Computed values

At the r2SCAN+rVV10 level, chalcopyrite BeP2Sn shows a density of 4.00 g/cc, an E_compound − E_competing phases of 0 meV/atom and an atomization energy per atom of 3.91 eV/atom. According to r2SCAN, Ta3Zn in Fm-3m, no. 225 has a bulk elastic modulus of 183 GPa.